Simulation summary

When tetragonal ZnMg$_3$O$_4$ (P4/mmm) (at 5 GPa) is calculated with GGA-PBEsol, the ΔV/V$_0$ is -2.779 %.
We ran PET-OMat-S (machine-learned potential) on tetragonal Ag$_3$Se$_2$ (P-42$_1$m) and found that its lowest zone-center optical phonon frequency (negative if imaginary) is 36.19 1/cm.
We ran vdW-DF-C09 on cubic cesium lead tribromide (Pm-3m) (lattice parameters set to CsPbI$_3$ values) and found that its theoretical energy band gap is 2.04 eV.
We ran GGA-PBEsol on TaCo2Sn (Fm-3m) and found that its mass density is 12.35 g/cm3, its mean nearest-neighbour distance is 2.632 Å, its length of lattice vector a is 6.078 Å and its average of the 8 shortest interatomic distances from the Ta site is 2.632 Å.
When rhombohedral GaInSbAs (R3m) is calculated with GGA-PBE, the mean atomic volume is 30.3 Å^3/atom.
When HoRu2Ge2 (I4/mmm) is calculated with PW91, the net magnetic moment μ is 0.73 μB/atom.
We ran MEAM (force field) on tetragonal Al$_3$Co (P4/mmm) (+0.8% biaxial strain parallel to (001)) and found that its strain energy is 1.108 meV/atom and its direction-averaged in-plane stress σ$_{ip}$ (positive for tension) is 1.552 GPa.
When monoclinic Al$_6$Cu$_4$CoIr (P2/m) (at 12 GPa) is calculated with GGA-PBEsol, the largest Cu–ligand distance in the first coordination shell is 2.388 Å and the ΔV/V$_0$ is -7.007 %.
When tetragonal MoO$_2$Se (P4/mmm) is calculated with PET-OMat-S (machine-learned potential), the mean atomic volume is 18.3 Å^3/atom.
We ran GGA-PBEsol on Be2C (Fm-3m) (-2.25% uniaxial strain along [111], other dimensions held) and found that its electron band mass is 0.30 m_e.
When MnZnTe2 (P-4m2) (+1.5% biaxial strain in the (001) plane, other dimensions held) is calculated with GGA-PBEsol (remark: doubtful), the harmonic mean of the directional hole effective masses is 0.749 m_e.
When orthorhombic SnPb$_3$Se$_2$Te$_2$ (Pmmm) is calculated with rSCAN (remark: doubtful: it includes the strain energy of another functional's geometry), the formation energy is -0.48 eV atom⁻¹.
We ran DFT-LDA on Mn3Fe3Pb2 (P-6m2) and found that its theoretical energy band gap is 0.00 eV.
We ran GGA-PBE on AgIn (R-3m) and found that its mean atomic volume is 21.4 Å^3/atom.
When orthorhombic scandium aluminate (Imma) is calculated with LAK (remark: doubtful: it includes the strain energy of another functional's geometry), the formation energy is -3.51 eV atom⁻¹.
We ran CHGNet 0.3.0 (machine-learned potential) on cubic titanium (Im-3m) (remark: doubtful: the cell is unstable against strain in DFT) and found that its C$_{11}$ is 65.72 GPa, its C$_{12}$ is 73.64 GPa and its C$_{44}$ is 16.14 GPa.